{"compound": "GaF₃ (011̄2) with one GaF₃ unit added", "system": "reaction Ga* + F* + SiI4(g) → GaI* + SiFI3(g) at the added Ga atom (originally bonded to 6 F), in-plane supercell area: 2.01 nm2", "method": "HSE06-D3(BJ)//r2SCAN+rVV10", "remark": "not checked against measurements", "energy change on ligand uptake [eV]": -1.03}
{"compound": "reaction H2* + Cl* → HCl* + H* on Ru/Si-terminated CsCl-type RuSi(110) precovered with 8.2 Cl per nm²", "system": "periodic surface cell of 0.97 square nanometres", "method": "RPBE//rev-vdW-DF2", "remark": "the surface itself rearranges; the layer rearranges into a lower form than its reference; the layer has a lower arrangement that the search missed; the layer rearranges into a higher form than its reference, and a lower one may exist; the search may have missed a lower arrangement of the layer", "reverse Ea relative to isolated adsorbed products [eV]": 1.57}
{"compound": "clean Ge(001)-2×1", "system": "band of the wag of SiH2 bonded to Ge and Si (mixed with the twist of SiH2 bonded to Ge and Si; rock of SiH3 bonded to Si; one mode per cell) at the reacting site after the step Si2H6(g) → Si2H5* + H* (at neighbouring atoms of two dimers in one row (bare Ge and bare Ge)), 2.6 nm² cell", "method": "PBEsol", "remark": "not checked against measurements; the product may have lower forms", "absolute IR intensity A per cell (E-field perpendicular to the surface) [km/mol]": 17}
{"compound": "m-hafnium(IV) oxide", "system": "Sn at the Hf position adjacent to an O-site vacancy, q = -2, 3-fold coordinated O site, host O–Hf bond lengths 2.04–2.14 Å", "method": "r²SCAN", "remark": "such values missed their lab check", "initial-state ΔBE(O 1s) vs. defect-free crystal (single atom at r = 2.3 Å from defect center) [eV]": -0.41, "initial-state ΔBE(O 1s) vs. defect-free crystal (single atom at r = 2.5 Å from defect center) [eV]": -0.68, "initial-state O 1s core-level binding-energy shift relative to the perfect crystal (single atom 2.8 Å from the defect center, lower value of the 2 inequivalent sites at that distance) [eV]": -0.92, "initial-state O 1s core-level binding energy shift relative to the pristine crystal for an atom 2.8 Å from the defect center (higher value of 2 inequivalent site types at that distance) [eV]": -0.71, "initial-state ΔBE(O 1s) vs. defect-free crystal (single atom at r = 2.9 Å from defect center) [eV]": -0.17, "mean initial-state O 1s binding energy shift of 2 atoms at 3.0 Å from the defect centre, relative to the pristine crystal [eV]": -0.21}
{"compound": "α-Al2O3", "space_group": "R-3c", "system": "Cl on O's site next to F on O's site, charge -1, spin 1/2, about C1 symmetry, nucleus: Al with 5 O at 1.83 to 2.14 Å, 2.48 Å from the atom with the most spin", "method": "HSE06", "remark": "this charge is never the stable one", "quadrupole coupling constant CQ(²⁷Al) [MHz]": -13.2, "asymmetry parameter of the electric-field-gradient (EFG) tensor": 0.60, "spin-up minus spin-down electron count in the atom's Voronoi cell [electrons]": 0.153, "PAW-sphere s spin population of the atom [electrons]": 0.044, "Np↑ − Np↓ in the atom's PAW sphere [electrons]": 0.038, "d contribution to the site's PAW-sphere spin magnetisation [electrons]": 0.010}
{"compound": "the transition state of the gas-phase ligand exchange Mo(C2H5)Cl3 + Zn(C2H5)2 → Mo(C2H5)2Cl2 + Zn(C2H5)Cl", "system": "triplet path", "method": "ωB97X-D3(BJ)", "d(Zn–Cl) of the forming bond [Å]": 2.62, "Mayer bond order of the developing zinc–chlorine bond": 0.20}
{"compound": "transition state of the gas-phase ligand exchange TiCpCl3 + SiH3N(CH3)2 → Ti(N(CH3)2)CpCl2 + SiH3Cl", "system": "on the singlet potential energy surface", "method": "ωB97X-D3(BJ)", "imaginary-mode wavenumber (magnitude) [cm⁻¹]": 127, "q_Hirshfeld (first reactant fragment) [e]": 0.01}
{"compound": "thermal ALD of NiAl on Al-terminated NiAl(100) from Ni(dmap)2, then Al(CH3)3", "system": "doses: 10 Pa for 2 s then 100 Pa for 10 s, with 5 s purges, dmap: 1-dimethylamino-2-propoxide", "method": "a mean-field microkinetic model on rev-vdW-DF2 (worse than guessing on published processes)", "remark": "this model missed its lab check; growth from the precursor alone may be false; the precursor already loosens a ligand as it lands; the model has no sink for the precursor's carbon, so any that stays limits growth; saturation is unsure, as dense layers rebuild the surface; by-products leave only because the model's crowding weakens their binding; unlimited, CVD-like growth from an endless supply of gas, off the film's composition, with solid C favoured; not yet steady", "net Al loading per cycle at T = 100 °C [atoms/nm²]": 0.00, "net Ni loading per cycle at T = 100 °C [atoms/nm²]": 17}
{"compound": "amorphous In-Ga oxide (In:Ga = 1:2)", "system": "O atom (bonded to 3 Ga; 2.69 Å from the defect) at an O vacancy holding one H (charge -1; as H on metal; the missing O was bonded to 3 Ga; nearest metals Ga at 1.6 Å, In at 2.2 Å, Ga at 2.3 Å, Ga at 2.9 Å and Ga at 3.4 Å)", "method": "LAK on r2SCAN geometries", "remark": "such values missed their lab check; a learned potential made the glass; metals trap two of the electrons, and in HSE06 such forms are almost never as stable as charge +1", "electric quadrupole coupling constant C_Q of the O-17 nucleus [MHz]": 4.86}
{"compound": "wurtzite AlN", "space_group": "P63mc", "system": "Zn on Al's site next to a vacancy of N, charge +2", "method": "r²SCAN", "average Bader charge of 3 N atoms 2.4 Å from the defect center [e]": -2.20, "average Bader charge of 2 Al atoms 2.9 Å from the defect center [e]": 2.34, "Bader charge on a single Al atom at 3.1 Å from the defect centre [e]": 2.38, "Bader charge on a single Al atom at 3.2 Å from the defect centre [e]": 2.42, "average Bader charge of 2 N atoms 3.3 Å from the defect center [e]": -2.41, "average Bader charge of 2 Al atoms 3.6 Å from the defect center [e]": 2.42}
{"compound": "an adlayer of NH3 on Al/Ru-terminated RuAl(110)", "system": "1.01 nm² cell", "method": "rev-vdW-DF2", "electron work function at a surface coverage of 3.9 nm⁻² [eV]": 2.64, "Bader net charge per adsorbed species (mean) at 3.9/nm² [e]": 0.03, "electron work function at a surface coverage of 4.9 nm⁻² [eV]": 2.52, "Bader net charge per adsorbed species (mean) at 4.9/nm² [e]": 0.00, "electron work function at a surface coverage of 5.9 nm⁻² [eV]": 2.50, "Bader net charge per adsorbed species (mean) at 5.9/nm² [e]": -0.02}
{"compound": "gaseous MnOCl2", "system": "name: dichlorooxomanganese", "method": "r2SCAN-D4//ωB97X-D3(BJ)", "remark": "not checked against measurements; this method's vertical and adiabatic electronic energies are in an impossible order, so at least one is poor", "ionization energy without geometry relaxation [eV]": 10.26, "adiabatic ionisation potential (AIP) for forming the rearranged cation [eV]": 10.69}
{"compound": "the reaction CHCHCHCHC* → CHCHCHC* + CH* on Al/Cu-terminated η2-CuAl(001) (axes b < c < a)", "method": "harmonic transition-state theory on RPBE//rev-vdW-DF2", "log10 of the forward rate constant in s⁻¹ at 200 °C": -3.9, "log10 of the forward rate constant in s⁻¹ at 300 °C": -1.0, "log10 of the forward rate constant in s⁻¹ at 400 °C": 1.1, "log10 of the reverse rate constant in s⁻¹ at 300 °C, per site at unit coverages": 3.0}
{"compound": "Ti₂AlC", "space_group": "P6₃/mmc", "system": "Fe at an interstitial site", "method": "optB86b-vdW on r2SCAN geometries", "magnetic moment on the Fe atom [Bohr magnetons]": 1.26}
{"compound": "Mo at the Σ3 (111)[11̄0] symmetric tilt grain boundary of bcc W", "system": "1 solute atom per 0.70 nm²", "method": "r²SCAN", "remark": "this method missed its lab check", "E_seg,min (from a bulk W substitutional site, negative if bound) [eV]": -0.13}
{"compound": "rutile magnesium difluoride", "space_group": "P4₂/mnm", "system": "O at the F position", "method": "DD-RSH-CAM", "remark": "the carriers may be the host's own; a charge may not be stable; the host's gap may be too wide; this method missed its lab check", "transition level (3+/1+) above Ev [eV]": 3.23, "transition level (3+/1+) below Ec [eV]": 10.99}